When the point defect C_Al in corundum (Al2O3) (charge +2, spin 1/2, about C1 symmetry, nucleus: Al with 6 O at 1.83 to 1.97 Å, 1.86 Å from the atom with the most spin) is calculated with DFT-HSE06, the quadrupole coupling eQVzz/h of ²⁷Al is -2.00 MHz, the field-gradient asymmetry η is 0.61, the net spin on the atom (in its Voronoi cell) is -0.008 electrons, the net s spin on the atom (in its PAW sphere) is -0.003 electrons, the net p spin on the atom (in its PAW sphere) is -0.005 electrons and the net d spin on the atom (in its PAW sphere) is -0.001 electrons.